Calculated properties

compound  space group  method  remark  result
BMn6P  C2, no. 5  DFT (r2SCAN)  -  Drude plasma energy ħΩ_p 0.95 eV; root mean square (RMS) electron velocity on the Fermi surface 0.84 ×10⁵ m/s; electrical resistivity times electron MFP 51.0 ×10⁻¹⁶ Ω m²; ωp,min 0.79 eV; plasma frequency along the direction where it is highest 1.04 eV; product of bulk resistivity and mean free path (ρ0λ) along the optimal axis 43.2 ×10⁻¹⁶ Ω m²
Ti3Nb2B6  Cmmm  DFT (r2SCAN)  -  abs. cross section per particle volume (small sphere in water, 400–700 nm) 12 μm²/μm³; abs. cross section per particle volume (small sphere in water, 700–1350 nm) 5.7 μm²/μm³
C24H26Cl2CoN4O16  P-1, no. 2  r²SCAN+rVV10  -  TCW 1.3 K
AgNi2Sc2  P4/mbm, no. 127  DFT (r2SCAN)  -  E_f -0.38 eV per atom
CaIn2Pt2  P21/m, no. 11  DFT (r2SCAN)  -  average Bader charge of Ca 1.46 e; average Bader charge of Pt -1.28 e; average Bader charge of In 0.55 e
C3Eu2O9  C2, no. 5  DFT (r2SCAN)  -  nearest-neighbour bond length d(C–O) 1.27 Å; nearest-neighbour bond length d(Eu–O) 2.40 Å
IrKO6Pu  C2/m, no. 12  DFT (r2SCAN)  -  Ir local moment -0.37 Bohr magnetons
PbRb2SSe  P21/m, no. 11  r²SCAN+rVV10 shifted to the HSE06 gap  -  calculated absorption onset energy minus bandgap 0.28 eV; absorption threshold for vertical transitions at α = 10 μm⁻¹ 2.66 eV; absorption coefficient at 589 nm from direct transitions 4.5 per μm; ideal solar cell efficiency η (thickness L = 0.5 μm, direct absorption) 18.2 %
NbO(AsO4)  P4/n  r²SCAN shifted to the HSE06 gap  -  n∞ 1.98; ε∞ 3.91; n(589 nm) 2.02; double refraction at long wavelengths 0.079; Δn at 589 nm 0.084; Vd 33
AsO4Sm  I41/a, no. 88  DFT (r2SCAN)  -  stiffness matrix element C11 257 GPa; stiffness matrix element C12 129 GPa; stiffness matrix element C13 104 GPa; stiffness matrix element C33 221 GPa; stiffness matrix element C44 69.6 GPa; stiffness matrix element C66 91.0 GPa
CGaTa2  R-3m, no. 166  DFT (r2SCAN)  -  electronic density of states N(EF) with SO coupling 0.47 per eV per atom
AgPdZr  I4mm, no. 107  DFT (r2SCAN)  -  V/N 18.0 A^3/atom
Ca2O6PuSc  P21/c, no. 14  r²SCAN+U  -  average Bader volume of Ca 11.9 Å³; average Bader volume of Sc 8.4 Å³; average Bader volume of Pu 14.4 Å³; average Bader volume of O 14.2 Å³
Ag2AlMn2S6  C2/m, no. 12  DFT (r2SCAN)  -  silver 4d density of states at the Fermi energy per eV per silver atom 0.046; manganese 3d density of states at the Fermi energy per eV per manganese atom 0.29; aluminum 3p density of states at the Fermi energy per eV per aluminum atom 0.020; sulfur 3p density of states at the Fermi energy per eV per sulfur atom 0.20
CrTa  P63/mmc, no. 194  DFT (r2SCAN)  -  calculated energy band gap 0.00 eV
CeUO5  C2/c  hybrid DFT (HSE06)  -  calculated energy band gap 3.17 eV
Ge2La3Sn2  Immm, no. 71  DFT (r2SCAN)  -  average Bader volume of La 25.7 Å³; average Bader volume of Sn 34.9 Å³; average Bader volume of Ge 26.7 Å³
K2MnS4Zn2  C2/m, no. 12  DFT (r2SCAN)  -  E_f -1.16 eV per atom
O5SeZr  C2/c, no. 15  hybrid DFT (HSE06)  -  calculated energy band gap 4.50 eV
Ga2S2Se  Cc, no. 9  DFT (r2SCAN)  -  electronic band gap at the r2SCAN level without SOC 2.13 eV
B2Ca2GeO7  P-421m, no. 113  r²SCAN+SOC  -  band gap Eg including spin-orbit coupling (r2SCAN) 5.28 eV
CdCsF6Sc  Imma, no. 74  DFT (r2SCAN)  -  hull distance 20 meV atom⁻¹; cohesive energy per atom 4.64 eV per atom; crystallographic density Dx 4.02 g cm⁻³
Ag3Cl2F6Sn  C2/m, no. 12  DFT (r2SCAN)  -  E_f -1.69 eV per atom
Cu2Ga4Mg3  C2/m, no. 12  DFT (r2SCAN)  -  stiffness matrix element C44 34.8 GPa; stiffness matrix element C55 43.2 GPa; stiffness matrix element C66 39.0 GPa; stiffness matrix element C15 -16.1 GPa; stiffness matrix element C25 -10.1 GPa; stiffness matrix element C35 -15.2 GPa
NiSnZr4  P4/mcc, no. 124  DFT (r2SCAN)  -  V/N 20.9 A^3/atom
NiS4Ti2  Fd-3m, no. 227  DFT (r2SCAN)  -  Drude plasma energy ħΩ_p 1.19 eV; root mean square (RMS) electron velocity on the Fermi surface 2.01 ×10⁵ m/s; electrical resistivity times electron MFP 75.5 ×10⁻¹⁶ Ω m²
BiCMgSc2  P4/mmm, no. 123  DFT (r2SCAN)  -  unscreened free-electron (Drude) plasma energy 3.27 eV; lowest principal unscreened plasma frequency 3.08 eV; energy of the lowest plasmon mode 12.23 eV; opaque-surface solar absorptance α_sol 56 %; luminous transmittance of a 10 nm thick film 30 %; width of the energy range where the principal components of Re ε differ in sign 0.00 eV
CoO6ScSr2  C2/m, no. 12  r²SCAN+U  -  EFG Vzz (Sc) -0.13 ×10²¹ V/m²; asymmetry parameter of the electric field gradient at Sc 0.68; size of the Sc NMR quadrupolar coupling CQ 0.705 MHz; highest NQR transition frequency for Sc 0.144 MHz
C4H4O5N  P-1, no. 2  r²SCAN+rVV10  -  average Bader charge of C 1.20 e; average Bader charge of H 0.66 e; average Bader charge of O -1.23 e; average Bader charge of N -1.26 e
VPd3Au2  Cmmm  DFT (r2SCAN)  -  average Bader volume of V 10.3 Å³; average Bader volume of Pd 16.0 Å³; average Bader volume of Au 17.7 Å³
Cr4Ru  I4/m, no. 87  r²SCAN+SOC  -  magnetic anisotropy energy density -1.66 MJ/m³; MAE -0.17 meV per magnetic atom
Ni2RhSr2  Immm, no. 71  DFT (r2SCAN)  metallic, and in good metals electrons carry most of the heat  B/G ratio 2.20; longitudinal sound velocity 4.01 km/s; transverse sound velocity 2.13 km/s; mean sound velocity vm 2.38 km/s; θD 258 K; amorphous limit of the lattice thermal conductivity 0.61 W/(m K)